Computed values

Calculations on a (001) slab of germanium dioxide (GeO2) (#141) (11.4 Å thick layer) with DFT-PBE yield an E_vac − E_F of 6.9 eV. When GeO2 (rutile, P42/mnm) is measured, the work function is 5.5 eV.
Calculations on B3N2As (100) (#12) (10.8 Å thick layer) with DFT (LDA) (remark: doubtful: it includes the strain energy of another functional's geometry) yield a surface formation energy of 0.4 J/m².
Calculations on Bi substituting for As (Bi_As) in NiCuSrAs2 (#119) (site fraction 1/10) with DFT-PBEsol yield a substitution energy of 1.0 eV.
With PET-OMat-S+D3(BJ) (machine-learned potential), we obtain for SnZr2HfS8 (#8) a heat of formation of -1.4 eV/atom.
With DFT-PBEsol, we obtain for Si substituting for Al (Si_Al) (site 3 of 5) in Al5GaAs4Sb2 (#1) (site fraction 1/10) (remark: doubtful) a total spin moment per cell of 0.103 Bohr magnetons and a max. atomic spin moment m_s of 0.014 Bohr magnetons.
Calculations on CdSr3Ge4Si (#8) with DFT (LDA) yield a calculated energy gap of 0.0 eV.
Calculations on wurtzite cadmium sulfide (#186) with DFT-PBEsol yield a lattice parameter a of 4.124 Å, a lattice parameter c of 6.710 Å, a volumetric mass density of 4.855 g cm⁻³, a mean nearest-neighbour distance of 2.521 Å and an average distance from S to its 4 nearest neighbors of 2.522 Å. Measurements on it find a = 4.137 Å (wurtzite, 300 K) and a density of 4.824 g/cm³ (greenockite, calculated from cell, X-ray cell).
Calculations on spinel cadmium thioaluminate with DFT (LDA) yield a lattice parameter a of 10.17 Å. As measured, CdAl2S4 (Fd-3m) has a = 10.24 Å (spinel, metastable high-pressure phase).
With DFT-PBE, we obtain for Al4In3PAs6 (#8) a volumetric mass density of 4.339 g cm⁻³, a mean nearest-neighbour distance of 2.494 Å, a lattice parameter a of 13.79 Å, a b of 4.163 Å, a lattice parameter c of 12.51 Å and a lattice parameter β (conventional cell) of 95.80 degrees.
Calculations on ordered Cd0.5Zn0.5S (#160) with DFT-r2SCAN yield a V/N of 22 A^3/atom.
With DFT-r2SCAN, we obtain for the (100) surface of In3PAs2 (I-4m2) (4.3 Å film) a mean nearest-neighbour distance of 2.542 Å, a film thickness measured between the outermost atomic centers of 3.412 Å and a separation of the closest pair of atoms of 2.478 Å.
Calculations on Sn2SSe3 (Pm) with MACE-MPA-0+D3(BJ) (machine-learned potential) yield a V/N of 25 A^3/atom.